DFT results

crystal, space group, case, method, remark, result
Cu4TlS3, P4/mmm, r2SCAN structure, r2SCAN+SOC, -, "product ρλ of resistivity and mean free path (constant mean free path, along a) 21.4 ×10⁻¹⁶ Ω m²; product ρλ of resistivity and mean free path (constant mean free path, along c) 83.2 ×10⁻¹⁶ Ω m²; product ρλ of resistivity and mean free path (constant mean free path, from the conductivity's mean over directions) 28.5 ×10⁻¹⁶ Ω m²"
the reaction cyclo[CCHCH(O)CH2CH2CH]* + O* → cyclo[CCCH2CH2CH(O)CH]* + OH* on W(110), -, -, rev-vdW-DF2, this method missed its lab check, activation barrier from the separately adsorbed reactants 1.11 eV
cubic diamond (C), -, "substitutional Cl (Cl_C), charge -1, spin 1, about C2v symmetry", HSE06, such values missed their lab check; not corrected for spin contamination, zero-field splitting D (spin-spin part only) 4084 MHz; size of the zero-field splitting E (spin-spin part only) 704 MHz
gaseous tetraethoxohafnium (Hf(OEt)4), -, "C atom (bonded to 2 H, O and C; one of 4 alike), isolated molecule", PBEsol ΔSCF on r2SCAN+rVV10 geometries, "its lab check passed, but lacked some of these elements", "core-level C 1s binding energy (from the vacuum level, calibrated to one measured line) 291.81 eV; core-level C 1s binding-energy shift (relative to C bonded to 4 H in gaseous CH4) 0.97 eV"
ZnGaInO4, P2/m, "N-F pair (N_O–F_i), with its cations ordered, in its lowest form at each charge", HSE06, the pair may not be bound; the supercell may bias an open shell's anisotropy; not checked against measurements, "slope of the formation energy with tensile biaxial strain in the (001) plane (charge -1, Fermi level at the valence band top) -186 meV/%; slope of the formation energy with tensile strain under uniaxial stress along [100] (charge -1, Fermi level at the valence band top) -36 meV/%"
AlAs, -, "Sb-for-As substitution (Sb_As), neutral, 1e20 defects/cm³", PBEsol (partly with r2SCAN force constants) + T-matrix and Boltzmann transport, the same calculation in r2SCAN missed its lab check, lattice thermal conductivity at 300 K (with only the defect's mass change) 49.0 W/(m K); lattice thermal conductivity at 300 K (with only the defect's force-constant change) 61.1 W/(m K)
clean (0001) face of Al2O3 in the alpha phase, -, "Si atom (bonded to 4 O) of intact adsorbed Si(OEt)4, coverage 0.73 per nm²", PBEsol ΔSCF on r2SCAN+rVV10 geometries, "its lab check passed, but had no case like this", "core-level Si 2p3/2 binding energy (from the vacuum level of the adsorbate-free surface, calibrated to one measured line) 108.16 eV"
borosilicate glass with four B to 15 Si (modelled as Si30B8O72), -, "reaction B-O + HF → B-F + H-O of one molecule with one B-O bond, at one 1.37 Å bond picked for a low transition state, with the attacked B bonded to 3 O, and the leaving O to 1 B and 1 Si at an angle of 125° to the bond, with the molecule beside it, before it reacts", r2SCAN+rVV10, the glass is a bond-switching model, distance from the attacked B to the leaving O 1.37 Å; distance from the attacked B to the molecule's F 3.05 Å; distance from the molecule's F to the transferred H 0.95 Å; distance from the leaving O to the transferred H 3.12 Å
"aqueous conversion of [Zn(C3H10N2)(H2O)4]²⁺ (octahedral, singlet, ligand bound by 2 amine N) to [Zn(C3H10N2)(H2O)2]²⁺ (tetrahedral, singlet, ligand bound by 2 amine N)", -, "balanced by liquid water; ligand, in any protonation state: 1,3-diaminopropane", LC-ωPBE-D3(BJ)/SMD//B3LYP-D4 with no outer waters, not checked against measurements, standard Gibbs energy change at 25 °C -6.6 kJ/mol
a free-standing (110) film of 8 cation layers cut from polar orthorhombic (Pca21) ZrO2, -, "polar axis c, with 1 NH3 taken up on each face per 37 Å² cell", r2SCAN+rVV10, not checked against measurements; sensitive to the arrangement of H, "magnitude of the difference between its faces' vacuum levels 0.00 eV; change in ionisation energy from the bare film (from the bulk band edge, mean of both faces) 0.01 eV"
zinc-blende GaAs, F-43m, "Nb on Ga's site, with the pure elements as reservoirs", HSE06, a hybrid suits this metal reservoir poorly; not checked against measurements, formation energy with Fermi level in mid gap 1.76 eV; most stable charge with Fermi level in mid gap 0.00 e; formation energy with Fermi level at valence band top (charge +1) 1.49 eV; formation energy with Fermi level at valence band top (charge 0) 1.76 eV
B2 RuSc, Pm-3m, "averaged over orientations, single crystal with fully diffuse surfaces", RPBE + a Boltzmann size-effect model, not checked against measurements; its bulk resistivity comes from a calculation that missed its lab check, thin-film resistivity at 295 K (5 nm thick) 15.8 μΩ cm; thin-film resistivity at 295 K (10 nm thick) 12.2 μΩ cm; thin-film resistivity at 295 K (20 nm thick) 10.3 μΩ cm; thin-film resistivity at 295 K (50 nm thick) 9.19 μΩ cm
monoclinic HfO2, P21/c, "C-for-O substitution (C_O), charge +3, spin 1/2, on the O site with 3 Hf at a mean 2.08 Å, about C1 symmetry, nucleus: O with 1 C at 1.38 Å and 2 Hf at 2.20 Å, 1.38 Å from the atom with the most spin", HSE06, -, principal ¹⁷O hyperfine value (smallest in size) 5.90 MHz; principal ¹⁷O hyperfine value (middle in size) 7.64 MHz; principal ¹⁷O hyperfine value (largest in size) -50.0 MHz; core-polarization part of the isotropic ¹⁷O hyperfine coupling 14.4 MHz
"Ge(001)-(2×1):H surface, apart from the reacting sites", -, "reaction Si3H8(g) → Si2H5* + SiH3* (dissociative adsorption) at the two atoms of one dimer (bare Ge and bare Ge), 2.56 nm² cell", HSE06-D3(BJ)//r2SCAN+rVV10 with a ωB97M-V cluster correction, r2SCAN+rVV10 missed its lab check on barriers; one fragment hasn't reached its own site, activation barrier (from the adsorbed state) 0.26 eV; transition-state energy (relative to the separated reactants) -0.40 eV; overall barrier (largest rise from any state to a later one) 0.26 eV
amorphous oxide with a metal composition of In:Ga:Zn = 1:3:2, -, "O atom (bonded to 1 In, 2 Ga and 1 Zn at 1.91 to 2.20 Å), defect-free, quenched sample 5", LAK on r2SCAN geometries, such values missed their lab check; a learned potential made the glass, quadrupole coupling C_Q of ¹⁷O 2.37 MHz
quartz (SiO2), P3221, "interstitial Au atom (Au_i), net spin 0 μB at charge +1 and 1 μB at charge 0", DD-r2SCAN + one-dimensional multiphonon theory with HSE06 coupling, "one charge is never the lowest (negative U); from an extrapolated curve; near or past the s-wave limit, so it only shows fast capture; such values missed their lab check badly, and real capture can be far faster", direct multiphonon capture cross-section at 300 K (electron capture at charge +1) 7.7e-16 cm²
the gas-phase dissociative electron attachment e⁻ + WCp(CO)(NO) → WCp(CO) + NO⁻, -, -, PBE0-D3(BJ)//ωB97X-D3(BJ), not checked against measurements; the double hybrid and the other functionals disagree; a ground state's spin is unsure, thermochemical threshold energy at 0 K 3.74 eV
glassy phosphosilicate network of composition Si32P4O74 with 0.125 P atoms per Si, -, "one He atom, at one cell's bottleneck, in a ring of 12 Si, 1 P and 13 O atoms, centred 2.22 Å from the nearest atom of the undisturbed glass, closest contact He to O 2.33 Å, at the transition state", r2SCAN+rVV10, the glass is a bond-switching model, Bader charge of He -0.02 e; largest displacement of an atom of the glass 0.16 Å; strain energy of the glass 0.03 eV
InMe2(OiPr) adsorbed on bare Cu(111), -, "coverage 0.67 per nm², intact", r2SCAN+rVV10, "this method missed its lab check; counts from the monomer, though the vapour can be largely dimers; at best metastable, as a reacted form is lower in r2SCAN+rVV10", adsorption energy (negative if bound) -2.23 eV
the aqueous equilibrium [Fe(H2O)6]³⁺ + C2H3N3 ⇌ [Fe(C2H3N3)(H2O)5]³⁺ + H2O, -, "ligand, in any protonation state: 1,2,4-triazole", r2SCAN-D4/SMD//B3LYP-D4 with no outer waters, the same calculation in ωB97M-V/SMD missed its lab check; the method's mean absolute error on like measurements is 8.8 log units, log10 of the binding constant at 25 °C 1.8
adsorbed Au6 cluster on the basal plane of monolayer 1T-HfS2, -, "lowest form found, unreacted with the surface", PBEsol, the same calculation in r2SCAN+rVV10 missed its lab check; rests on an intact structure that is metastable against reacting with the surface, binding energy per atom against isolated adatoms (positive if bound) 0.77 eV; energy to detach one atom as an isolated adatom 0.98 eV
amorphous Ga-Zn oxide (Ga:Zn = 1:5), -, "O atom (bonded to 1 Ga and 2 Zn; 3.03 Å from the defect) at an O vacancy (charge 0; the missing O was bonded to 1 Ga and 3 Zn; nearest metals Zn at 1.3 Å, Zn at 1.6 Å, Zn at 1.8 Å, Ga at 2.3 Å and Zn at 3.3 Å)", LAK on r2SCAN geometries, such values missed their lab check; a learned potential made the glass, quadrupole coupling C_Q of ¹⁷O -4.14 MHz
one Cu atom on free-standing graphene with a divacancy whose 4 rim atoms are alternately substituted by N and O, -, -, RPBE on r2SCAN+rVV10 geometries, the same calculation in r2SCAN+rVV10 missed its lab check, "binding energy (at its deepest site, against the free atom, positive if bound) 1.58 eV; energy relative to the free atom (at the transition state for passing through) -1.52 eV; energy relative to an adatom on the pristine sheet (at its deepest site) -1.68 eV; energy relative to an adatom on the pristine sheet (at the transition state for passing through) -1.62 eV"
aqueous [GeCl(OH)3] complex, -, "tetrahedral, singlet", ωB97M-V/SMD//B3LYP-D4 with no outer waters, -, intrinsic atomic orbital charge on Ge 1.64 e; intrinsic atomic orbital charge on the Cl ligand -0.33 e; mean intrinsic atomic orbital charge per hydroxide ligand -0.44 e; intrinsic atomic orbital charge on the most positive H 0.426 e